Simulation summary

β-silicon nitride [#176], initialized in the P63 phase | HSE06@PBE | calculated direct gap E$_g$,dir 6.038 eV; vs expt.: Si3N4 (c (cubic), Fd-3m): band gap 4.8 eV